Simulation summary

- CaAs2O6 [P63/mcm, hexagonal]: r2SCAN's bands and phonons, by Fröhlich's formula Fröhlich coupling α of the more strongly coupled carrier, with r2SCAN's phonons 5.6